rhombohedral NaPt2Se3 in R-3m, no. 166 by PET-OMat-S (machine-learned potential) → bulk modulus 28 GPa
Cd7S4Te2Se in Imm2 by HSE06 → calculated band gap 1.4 eV